Computed values

Crystal, Symmetry, Case, Method, Remark, Result
hydrogenated amorphous silicon nitride (SiN:H) with 20% H (modelled as Si44N62H26), -, "reaction Si-N + HF → Si-F + H-N of one molecule with one Si-N bond, at one 1.78 Å bond picked for a low transition state, with the attacked Si bonded to 4 N, and the leaving N to 1 H and 2 Si at angles of 112° and 133° to the bond", r2SCAN+rVV10, the glass is a bond-switching model; the highest of 2 saddles; the attacked bond doesn't fully break; a higher saddle may lie on the way, ZPE correction to the barrier measured from the separated reactants (free gas and empty glass) 0.11 eV
anti-aligned HfSe2-on-ZrSe2 bilayer in the AbC AcB registry, -, "registry given bottom first, anions in caps, strained to a shared lattice constant a", optB86b-vdW, not checked against measurements; sensitive to the choice of valence shells, interlayer distance between facing atomic planes 3.087 angstrom
h-BN-like layered hexagonal GaN (layers held flat), -, in-plane lattice fixed to that of wurtzite (0001) at -1% biaxial strain, DFT (LDA), not checked against measurements, a-axis lattice parameter 3.121 angstrom; lattice parameter c 5.116 angstrom
gaseous CCl⁻, -, "triplet, anion of: chloromethylidyne radical", B2GP-PLYP-D3(BJ)//ωB97X-D3(BJ), "the singlet is spin-contaminated, so the true gap is probably about twice this", triplet-to-singlet electronic energy change 0.40 eV
Ba3Sn5, Cmcm, "after r2SCAN structural relaxation, unit cell with b < a < c", DFT (r2SCAN), -, G/A (ballistic) across (001) 0.200 ×10¹⁵ S/m²; G/A (ballistic) across (100) 0.161 ×10¹⁵ S/m²; G/A (ballistic) across (010) 0.188 ×10¹⁵ S/m²; G/A (ballistic) across (110) 0.183 ×10¹⁵ S/m²; G/A (ballistic) across (101) 0.182 ×10¹⁵ S/m²; G/A (ballistic) across (011) 0.197 ×10¹⁵ S/m²
gaseous TeBr(NH2), -, name: amidobromotellurium, CCSD(T)//ωB97X-D3(BJ), not checked against measurements, vertical ionization potential 8.47 eV; adiabatic ionization potential 8.29 eV; vertical EA 0.30 eV; adiabatic electron affinity 1.53 eV; E(neutral) − E(anion) at the anion's equilibrium geometry 2.53 eV
aqueous-phase Ge–H bond breaking by F⁻ attack on a GeH(GeH3)F–H cluster representing germanium, -, "associative pathway, 3 additional explicit waters, etchant concentration 1 mol/L", r2SCAN-D4/SMD//B3LYP-D4, this method missed its lab check, "G_rel of the reactant complex (RC) at 25 °C, with the infinitely separated reactants set to zero 33.6 kJ mol⁻¹; Gibbs free energy of the intermediate (adduct) relative to the separated reactants at 25 °C 16.3 kJ mol⁻¹; ΔG_TS2 (Ge-H breaking + H transfer, T = 25 °C, relative to the free reactants) 139.7 kJ mol⁻¹; product-complex free energy at 25 °C, referenced to the free reactants -8.7 kJ mol⁻¹"
reaction Co(acac)2(g) + 3 SiH2Cl2(g) → CoSi2(s) + CH3CHCHC(CH3)O(g) + CH3CCH(g) + SiCl2(g) + HCHO(g) + CO(g) + 4 HCl(g) + H2O(g), -, acac: acetylacetonate, rev-vdW-DF2, "this method missed its lab check, putting depositions too far uphill", reaction energy from total electronic energies 6.72 eV; Gibbs free energy of reaction at 200 °C and 1 bar partial pressure of each gas 2.05 eV; Gibbs free energy of reaction at 300 °C and 1 bar partial pressure of each gas 1.15 eV; Gibbs free energy of reaction at 400 °C and 1 bar partial pressure of each gas 0.24 eV